When a neutral Se vacancy (site 3 of 3) in HgZn5Se3Te3 [P3m1] (36-atom cell, from the pure elements) is calculated with PBEsol, the E_form is 1.74 eV.
We ran BEEF-vdW on Hf5TaFe4 [P4/mmm, #123] and found that its average DOS within approximately ±0.2 eV of the Fermi level is 0.556 states/eV per atom.
We ran HSE06 on a (001)-oriented film of Ge3Te4 (~12 Å thick) and found that its WF is 4.87 eV.
We ran PBEsol on ScCrAs2 [R-3m, #166] and found that its heat of formation is -0.70 eV per atom.
We ran LDA on Ir4In3Sn3 [P2/m] and found that its calculated band gap is 0.00 eV.
When Ni3AgCu4 [Pmm2, #25] is calculated with EAM (force field), the atomic volume is 12.4 A^3/atom.
When a neutral tin-on-rhodium antisite defect (10-fold site) in Rh5Sn7 [I4mm, #107] (36-atom supercell) is calculated with rev-vdW-DF2, the average DOS within approximately ±0.4 eV of the Fermi level is 0.360 states/eV per atom.
We ran HSE06 on Sb substituting for As in CdAs2 [I4122] (1 in 16) and found that its calculated widest band gap in the vicinity of the Fermi level is 0.884 eV and its calculated E_LUMO − E_HOMO is 0.884 eV. Measurements on undoped CdAs2 (tetragonal, I4122) find a band gap of 1.0 eV.
When a neutral chlorine interstitial in argyrodite Li6PO5Cl (52-atom supercell) is calculated with r2SCAN+D3(BJ), the calculated widest band gap in the vicinity of the Fermi level is 6.031 eV and the calculated E_LUMO − E_HOMO is 0.000 eV.
We ran r2SCAN on Ni2ZrGe2 [I4/mmm, #139] and found that its calculated band gap is 0.00 eV.
We ran PBEsol on TiCoAl(10-10) surface [P-62m, #189] (13.9 Å slab) and found that its WF is 4.45 eV.
When a neutral calcium monovacancy in Ca2Ga7Ge [P-4m2, #115] (30-atom supercell) is calculated with PBEsol, the mean outward NN displacement Δr around the defect is -0.024 Å and the maximum atomic displacement in the host lattice is 0.048 Å.
We ran SG4 on Hf6Sn2Ge [P-62m, #189] and found that its average DOS within approximately ±0.2 eV of the Fermi level is 0.359 states/eV per atom.
When Hf4AlP [I422] is calculated with MACE-MPA-0 (machine-learned potential), the single-crystal elastic constant C44 is 84.72 GPa, the Hill-averaged Poisson ratio is 0.287, the vL (polycrystal) is 4.672 km/s, the isotropic aggregate VS is 2.554 km/s and the Debye temperature from elastic constants is 318.0 K.
When the (100) surface of Au5Ag4 [I4/mmm] (8.6 Å film) is calculated with EAM (force field), the E_surf is 1.15 J/m2.
When WCo [P6_3/mmc, #194] is calculated with r2SCAN, the atomic volume is 12.9 A^3/atom.